## ordered In0.25Al0.75As in No. 215, vanadium replacing In, an ordered alloy
r2SCAN results
distance between V and its nearest neighbor As in the +1 charge state: 2.45 Å
distance of the V atom from the lattice site, charge +1: 0.02 Å
distance between V and its nearest neighbor As in the 0 charge state: 2.49 Å
distance of the V atom from the lattice site, charge 0: 0.01 Å
distance between V and its nearest neighbor As in the -1 charge state: 2.51 Å
distance of the V atom from the lattice site, charge -1: 0.12 Å